Simulation summary

r2SCAN predicts that calcium platinum gallium phosphide (Ca2Pt7GaP3) in I-4m2 has a platinum 5d occupation number per atom of 8.9, an occupied Pt 5d band center relative to the Fermi level of -3.94 eV, a gallium 4s occupation number per atom of 1.3, an occupied Ga 4s band center relative to the Fermi level of -7.26 eV, a gallium 4p occupation number per atom of 2.2 and an occupied Ga 4p band center relative to the Fermi level of -4.99 eV.